Calculated properties

- rhombohedral CoNiAl₆(11-20) in R3m, 4.1 Å film: r²SCAN+rVV10 magnetic moment per atom 0.35 Bohr magnetons per atom
- cubic Mo₃Zn₂N(001) in P4₁32, 10.1 Å film: r2SCAN electron work function 4.31 eV
- alpha-NiMoO₄, Ir replacing Mo (Ir_{Mo}) (site 2 of 2), 1 in 4: r²SCAN+rVV10 total magnetic moment per cell 11 μB, highest spin magnetic moment among all atomic sites 1.710 μB
- orthorhombic YCo₂AlC in Cmcm, Hf replacing Y (Hf_{Y}), 1 in 6: PBEsol mean density of states in a window of roughly ±0.4 eV centred on EF 0.604 states/eV per atom
- tetragonal ordered Sr₄As₀.₅P₂.₅ in I-4, neutral Sr vacancy (V_{Sr}) (site 2 of 2), 28-atom cell, from the pure elements: PBEsol energy of formation 3.91 eV
- cubic SrMgRh₄ in F-43m, neutral Sr vacancy (V_{Sr}), 24-atom cell, from the pure elements: r2SCAN energy of formation 2.56 eV
- tetragonal AuGeP₂(110) in I-42d, 9.8 Å film: optB88-vdW (remark: doubtful: it includes the strain energy of another functional's geometry) surface energy 0.72 J/m2
- orthorhombic Rb₄IBr₃F₄ in Amm2: HSE06 mean interatomic distance between bromine and its 2 nearest neighbouring atoms 2.514 Å
- rhombohedral CuBiS₂ in R-3m: HSE06 a-axis lattice constant 4.196 Å, cell length c 21.46 Å, density 5.127 g/cc, nearest-neighbor distance averaged over all atoms 2.304 Å, min. internuclear distance 2.132 Å [observed: CuBiS2 (emplectite, Pnma): density = 6.38 g/cm³ (298 K)]
- monoclinic Pb₆Se₅Te in C2/m, neutral Se vacancy (V_{Se}) (site 1 of 3), 36-atom cell, from the pure elements: HSE06 (remark: doubtful: it includes the strain energy of another functional's geometry) energy of formation 2.51 eV
- Cs2CeCl6 in Fm-3m, (111) surface, 6.1 Å film: PBEsol surface energy 0.05 J/m2
- K4InBrCl4 in Cm: HSE06 energy relative to the composition-weighted average of K₄InBr₅ and K₄InCl₅ in their I4/m forms 3.683 meV per atom
- orthorhombic In₅GaP₄Sb₂ in C222, neutral In vacancy (V_{In}) (site 3 of 3), 24-atom cell: HSE06 calculated max. energy gap near EF 0.539 eV, calculated highest occupied to lowest unoccupied eigenvalue gap 0.000 eV
- tetragonal TaAu₂Cu(110) in P4mm, 10.1 Å film: HSE06 mean density of states in a window of roughly ±0.2 eV centred on EF 0.547 states/eV per atom
- perovskite CaRuO₃(001), 5.3 Å film: r²SCAN+rVV10 magnetic moment per atom 0.40 Bohr magnetons per atom
- hexagonal IrRhZn₄Si₂(11-20) in P-6m2, 8.1 Å film: PET-MAD-S 1.6 (machine-learned potential) (remark: doubtful: the cells may differ in a second way, such as a distortion that only some of them made, so their differences needn't come from the stated change) surface energy 1.48 J/m2